Computed values

Formula  Space group  System  Method  Remark  Result
ψ-In2Au3  -  -  r2SCAN+SOC  -  DOS within ~0.2 eV of EF 0.259 states/eV per atom
Nb3Rh  Pm-3n  -  GW (G0W0@PBEsol)  -  DOS within ~0.2 eV of EF 0.595 states/eV per atom
MnFeCo2Ni4  Pmm2  -4.5% biaxial strain in the (001) plane, other dimensions held  GGA-PBEsol  -  DOS within ~0.2 eV of EF 1.114 states/eV per atom; spin polarisation in the vicinity of the Fermi level 13.92 %; highest spin moment of any atom 2.573 Bohr magnetons; strain-induced change in total energy 69.13 meV/atom; mean in-plane stress σ∥ (positive = tensile) -25.76 GPa
InV2C  P63/mmc  -  AM05  -  DOS within ~0.2 eV of EF 0.621 states/eV per atom
CuV  Pm-3m  -  HSE  -  DOS within ~0.2 eV of EF 0.373 states/eV per atom; Fermi velocity averaged over the Fermi surface 2.438 10⁵ m/s
PdFr2F5  P4/mmm  +1% isotropic strain within the (001) plane  r²SCAN  -  DOS within ~0.2 eV of EF 0.072 states/eV per atom; strain-induced change in total energy 0.039 meV/atom; mean in-plane stress σ∥ (positive = tensile) 0.358 GPa
AgAuPd6  P4/mmm  -  r2SCAN+SOC  doubtful  DOS within ~0.2 eV of EF 1.032 states/eV per atom
InGa3As2Bi2  Pmm2  -  DFT-LDA  -  DOS within ~0.2 eV of EF 0.069 states/eV per atom